First-principles data

[r²SCAN ΔSCF on r²SCAN+rVV10 geometries] F/a-HfO2 at 6.7 F atoms nm⁻², O atom (bonded to H and C, and to Hf of the surface; donating an H bond to F) of intact adsorbed iPrOH, at a coverage of 0.84/nm² (remark: not checked against measurements; one small patch, and a learned potential made the glass; the surface is metastable, as it has a lower form; a bond of the surface opens): oxygen 1s core-level binding-energy shift relative to O bonded to H and C in gaseous iPrOH = 0.55 eV, initial-state part of the O 1s shift (relative to O bonded to H and C in gaseous iPrOH) = 2.20 eV, final-state (screening) part of the O 1s shift (relative to O bonded to H and C in gaseous iPrOH) = -1.65 eV
[r²SCAN ΔSCF on HSE06 geometries] Al2O3 on Si(001), O atom (bonded to 1 H at 0.98 Å and 2 Al at 1.86 to 1.93 Å; bonded to the added H; 2.3 Å into the amorphous Al2O3 from the interface) at an O vacancy with added 2 H (charge +2; 1.0 Å into the amorphous Al2O3 from the interface) in a stack (remark: atoms' shifts narrowly missed their lab check; one small model of the interface; includes a wider rearrangement of the stack; the passivant doesn't stay bonded at the defect): O 1s binding energy shift with respect to the same atom without the defect = 2.54 eV
[r²SCAN ΔSCF] non-crystalline Ga-Zn oxide of metal composition Ga:Zn = 1:1, O atom (of those within 4 Å) whose 1s level changes most at an O vacancy holding one H (charge +1) (remark: not checked against measurements; a learned potential made the glass; without the cell's charged background, about 0.2 eV higher per unit of positive charge; some sites include a lasting rearrangement of the glass): ΔEB(O 1s) relative to the O average in the defect-free film (mean of 24 sites) = 0.29 eV, O 1s core-level shift (CLS) from the mean O 1s BE of the defect-free film, minimum across 24 sites = -0.54 eV, shift in O 1s core-electron binding energy (ΔCEBE) from the O average of the film without defects, maximum of 24 sites = 0.89 eV, average O 1s BE shift for the 9 sites with 2 Ga and 1 Zn nearest neighbors (vs. the O mean in the defect-free film) = 0.28 eV, average O 1s BE shift for the 6 sites with 2 Ga and 2 Zn nearest neighbors (vs. the O mean in the defect-free film) = 0.42 eV, site-averaged O 1s CLS in 3-fold gallium coordination (4 sites, site BE minus mean O BE in the defect-free film) = 0.50 eV
[HSE06 ΔSCF on r²SCAN+rVV10 geometries] hydroxylated β-Ga2O3(010), with 5.8 terminal OH and 5.8 bridging OH per nm², O atom (in C5H7O2; bonded to C; accepting 2 H bonds from O) of reacted acetylacetone (enol) (split into C5H7O2 (on Ga) and H (on O)), coverage 0.73 per nm² (remark: not checked against measurements; other products may be lower): O 1s binding energy shift relative to O bonded to C in gas-phase acetylacetone = -0.40 eV
[HSE06 ΔSCF] SiO2 on the {0001} faces of 4H-SiC, O atom (bonded to 1 H at 1.02 Å and 2 Si at 1.76 to 1.81 Å; bonded to the added H; 2.7 Å into the amorphous SiO2 from the interface at the Si face (0001) of 4H-SiC) at an O vacancy with added 2 H (charge +2; 1.2 Å into the amorphous SiO2 from the interface at the Si face (0001) of 4H-SiC) in a stack (remark: atoms' shifts narrowly missed their lab check; one small model of the interface; the passivant doesn't stay bonded at the defect): O 1s binding energy shift with respect to the same atom without the defect = 2.87 eV
[r²SCAN ΔSCF] hexagonal lanthanum oxide (space group P-3m1, no. 164), Bi dopant on a La site, charge +2, on the O site with 4 La at 2.37 to 2.45 Å, atom: O with 1 Bi at 2.21 Å and 5 La at 2.65 to 3.25 Å, 2.2 Å from the defect (remark: such values missed their lab check): O 1s BE shift referenced to the same crystallographic site in the pristine host = 0.91 eV, O 1s BE shift referenced to the mean over O sites in the pristine host = 0.65 eV, initial-state contribution to the O 1s core-level shift relative to the same site in the perfect crystal = 1.10 eV, core-hole screening component of the oxygen 1s XPS chemical shift vs. the same crystallographic site in the defect-free crystal = -0.19 eV
[r²SCAN ΔSCF on r²SCAN+rVV10 geometries] bare W(110) slab, O atom (bonded to C and Al, and to W of the surface) of intact adsorbed AlMe2(OiPr), at a coverage of 0.88/nm² (remark: not checked against measurements; at best metastable, as a reacted form is lower): core-level O 1s binding-energy shift (relative to O bonded to C and Al in gaseous AlMe2(OiPr), after adding the adsorbate-free surface's work function) = -0.22 eV, initial-state part of the O 1s shift (relative to O bonded to C and Al in gaseous AlMe2(OiPr), after adding the adsorbate-free surface's work function) = 2.58 eV, final-state (screening) part of the O 1s shift (relative to O bonded to C and Al in gaseous AlMe2(OiPr), after adding the adsorbate-free surface's work function) = -2.80 eV
[r²SCAN ΔSCF] amorphous Ga-Zn oxide (Ga:Zn = 1:5), O atom (neighbours Ga at 1.89 Å (which has 4 O), Zn at 2.00 Å (4 O), Zn at 2.03 Å (4 O), Zn at 2.11 Å (5 O)), defect-free, quenched sample 3 (remark: not checked against measurements; a learned potential made the glass): O 1s BE shift vs. mean O BE of the defect-free film = 0.58 eV
[PBEsol ΔSCF on HSE06 geometries] amorphous Al2O3/amorphous In3GaZn2O8 heterostructure, O atom (bonded to 1 Zn at 1.92 Å and 2 In at 2.03 to 2.12 Å; 2.9 Å from the defect's centre; 5.9 Å into the amorphous In3GaZn2O8 from the interface) at an O vacancy with added N (charge +1; 7.0 Å into the amorphous In3GaZn2O8 from the interface) in a stack (remark: atoms' shifts narrowly missed their lab check; one small model of the interface; includes a wider rearrangement of the stack): O 1s CLS vs. mean BE inside defect-free a-In3GaZn2O8 = -0.21 eV, O 1s core-level shift in the initial-state approximation, relative to the average for atoms inside the amorphous In3GaZn2O8 in the absence of the defect = -0.20 eV, O 1s final-state shift, referenced to the mean peak position in the interior of the pristine amorphous In3GaZn2O8 = -0.01 eV
[HSE06 ΔSCF on r²SCAN geometries] amorphous multicomponent oxide with In, Ga and Zn cations in a mole ratio of 1:1:2, O atom (of those within 4 Å) whose 1s level changes most at an O vacancy holding two H (charge 0) (remark: not checked against measurements; a learned potential made the glass; some sites include a lasting rearrangement of the glass): ΔEB(O 1s) relative to the O average in the defect-free film (mean of 8 sites) = -0.11 eV, O 1s core-level shift (CLS) from the mean O 1s BE of the defect-free film, minimum across 8 sites = -0.85 eV, shift in O 1s core-electron binding energy (ΔCEBE) from the O average of the film without defects, maximum of 8 sites = 0.35 eV, O 1s binding energy shift scatter (1σ, 8 sites) = 0.47 eV
[HSE06 ΔSCF] (001)-oriented monoclinic HfO2 on amorphous SiO2, O atom (bonded to 1 Si at 1.60 Å and 1 Hf at 1.97 Å with an angle of 136°; 2.5 Å from the defect's centre; 0.8 Å into the amorphous SiO2 from the interface) at interstitial H (charge -1; 1.5 Å into the amorphous SiO2 from the interface) in a stack (remark: atoms' shifts narrowly missed their lab check; one small model of the interface; atoms move off their sites): O 1s binding energy shift with respect to the same atom without the defect = -0.44 eV
[r²SCAN ΔSCF on r²SCAN+rVV10 geometries] surface of dried amorphous SiO2, with exposed Si atoms under strain and 1.4 free OH per square nanometre, O atom (bonded to C and Si; accepting an H bond from O; one of 3 alike) of intact adsorbed (3-aminopropyl)triethoxysilane, at a coverage of 0.69/nm² (remark: not checked against measurements; one small patch, and a learned potential made the glass; the surface is metastable, as it has a lower form): core-level O 1s binding-energy shift (relative to O bonded to C and Si in gaseous APTES) = 0.87 eV, initial-state part of the O 1s shift (relative to O bonded to C and Si in gaseous APTES) = 1.65 eV, final-state (screening) part of the O 1s shift (relative to O bonded to C and Si in gaseous APTES) = -0.78 eV
[PBEsol ΔSCF on r²SCAN+rVV10 geometries] bare (10-10) face of GaN, O atom (bonded to C; one of 5 alike) of intact adsorbed Mo(CO)6, at a coverage of 1.01/nm² (remark: not checked against measurements): core-level O 1s binding-energy shift relative to O bonded to C in gaseous hexacarbonylmolybdenum = -1.27 eV
[HSE06 ΔSCF on r²SCAN+rVV10 geometries] fluorinated anatase TiO2(101) bearing F at 5.2 terminal and 5.2 bridging sites per nm², O atom (bonded to H and C, and to Ti of the surface; donating an H bond to F) of intact adsorbed EtOH, at a coverage of 0.86/nm² (remark: not checked against measurements): ΔEB O 1s relative to gas-phase EtOH O bonded to H and C = 0.97 eV
[LAK ΔSCF on r²SCAN geometries] amorphous In-Ga-Zn oxide (In:Ga:Zn = 2:3:1), O atom (neighbours Ga at 1.80 Å (which has 4 O), In at 2.09 Å (5 O), In at 2.15 Å (5 O); 3.24 Å from the defect) at an O vacancy (charge +2; the missing O was bonded to 2 Ga and 1 Zn; nearest metals Ga at 1.7 Å, Ga at 2.3 Å, Zn at 2.5 Å, Ga at 3.4 Å and Zn at 3.7 Å) (remark: not checked against measurements; a learned potential made the glass; includes a lasting rearrangement of the glass; without the cell's charged background, about 0.2 eV higher per unit of positive charge): O 1s BE shift vs. mean O BE of the defect-free film = 0.11 eV
[PBEsol ΔSCF on r²SCAN+rVV10 geometries] hydroxylated α-Al2O3(0001), with 15.3 bridging OH per nm², surface O atom (bonded to 2 Al, and to Ga of the adsorbate; accepting an H bond from O; level with the adsorbate-free surface's top heavy atom) beside the adsorbed product of the step O-H* + GaMe3 → O-GaMe2* + CH4, coverage 0.73 per nm² (remark: its lab check passed, but had no case like this; the product may have lower forms): ΔBE(O 1s) vs. the substrate peak = -0.42 eV